Simulation summary

formula & symmetry & system & functional & computed band gap [eV] \\
\hline
CdInPS & R3m & -1.2% uniaxial strain along [0001] & PBEsol0 & 2.13 \\